La2PdPt (R-3m) was studied in r²SCAN, where its electronic density of states at the Fermi level N(EF) equals 0.56 per eV per atom. Nb4AuAl (Cmmm) was studied in r²SCAN, where its Drude plasma energy ħΩ_p equals 5.13 eV, its r.m.s. Fermi speed equals 4.81 ×10⁵ m/s, its figure of merit ρ0λ equals 10.4 ×10⁻¹⁶ Ω m², its smallest principal plasma frequency equals 3.65 eV, its ħω_p (max) equals 5.93 eV and its product of bulk resistivity and mean free path (ρ0λ) along the optimal axis equals 7.78 ×10⁻¹⁶ Ω m². Within r2SCAN+rVV10, monoclinic Rb2Li2ThSe4 (#12) is found to have a mean Rb Bader volume of 29.1 Å^3, a mean Li Bader volume of 3.7 Å^3, a mean Th Bader volume of 22.0 Å^3 and a mean Se Bader volume of 41.3 Å^3. Within r2SCAN+rVV10, triclinic C32H30CoN2O10 (#2) is found to have a C44 of 6.0 GPa, a C55 of 3.5 GPa, a C66 of 6.3 GPa, a C14 of -1.3 GPa, a C15 of -1.8 GPa and a C16 of -1.1 GPa. Within r²SCAN, monoclinic AgCd3PS6 (#9) is found to have an occupation n_4d per Ag atom of 9.9, an Ag 4d-band center vs. VBM (occupied states) of -2.43 eV, an occupation n_4d per Cd atom of 10, a Cd 4d-band center vs. VBM (occupied states) of -7.88 eV, an occupation n_3p per P atom of 2.8 and an occupation n_3p per S atom of 4.9. Within HSE, rhombohedral Li2CdSnBr6 (#146) is found to have a theoretical Eg (direct) of 3.48 eV, a theoretical SOC-corrected band gap of 3.29 eV and a theoretical SOC-corrected minimum direct gap of 3.45 eV. Within r²SCAN, tetragonal Ta3Mo3N4 (#99) is found to have a lightness (L*) of 77, a color coordinate a* of 0.00, a b* of 4 and a CIE 1976 a,b chroma of 4. Within r2SCAN+rVV10, rhombohedral Pt3GaO8 (#166) is found to have a C11 of 322 GPa, a C12 of 116 GPa, a C13 of 37.6 GPa, a C33 of 54.7 GPa, a C44 of 14.9 GPa and a C14 of 4.8 GPa.